Computed values

## crystalline Si3Ge (P-4m2) with 3.8×10²⁰ cm⁻³ of Sb impurities at 3.12% Ge-site occupancy, atomically ordered alloy, neutral dopants on a regular lattice, r2SCAN cell of the dopant-free crystal, SOC off
TASK on r2SCAN geometries results
remark: the same calculation in HSE06 missed its lab check
theoretical Δ(EC − EV) on doping for the host-like band edges: -0.068 eV

## amorphous Ta2O5 surface bearing 4.7 OH groups per nm², reaction [C6H5N]H* + MoO2Cl2 → [C6H5N]MoOCl2(OH)* at a full inhibitor layer of aniline (bound by aniline + OH* → C6H6N* + H2O; 3.9 per nm²), at a gas pressure of 10 Pa, in a 1.27 nm² simulation cell
transition-state theory on optB88-vdW//r2SCAN+rVV10 results
remark: not checked against measurements; one patch of a glass that a learned potential made; the product can fall back, so it assumes a further step that takes 1 s; the slab has a lower form; with estimated vibrations
log10(r_net / s⁻¹) per site at 250 °C, competing reactions neglected: -17.4
log10(r_net / s⁻¹) per site at 400 °C, competing reactions neglected: -16.8
log10(r_net / s⁻¹) per site at 550 °C, competing reactions neglected: -16.5

## reaction AlH(CH3)2Cl* + Ir(CO)3* → Ir(CH3)(CO)3* + AlH(CH3)Cl* on the Al/Ir-terminated IrAl(110) surface
harmonic transition-state theory on r2SCAN+rVV10//rev-vdW-DF2 results
remark: the same calculation in rev-vdW-DF2 missed its lab check on barriers; a bond is so stretched that an adsorbate may be little more than its pieces
log10 of the forward rate constant in s⁻¹ at 200 °C, per site at unit coverages: -3.9
log10 of the forward rate constant in s⁻¹ at 300 °C, per site at unit coverages: -0.8
log10 of the forward rate constant in s⁻¹ at 400 °C, per site at unit coverages: 1.3
log10 of the reverse reaction rate per site in s⁻¹ at unit coverages and 300 °C: -2.9

## removal of one oxygen atom from an isolated W(O)H2 molecule to leave WH2
r2SCAN-D4//ωB97X-D3(BJ) results
remark: not checked against measurements
0 K bond dissociation energy: 7.66 eV